First-principles data

With r²SCAN+D4, we obtain for Sb2SiO5 (Cmc2_1) a net spin moment of 0.0 μ_B/atom.
Calculations on KY(SO4)2 (C2) with r²SCAN yield a net spin moment of 0.0 μ_B/atom.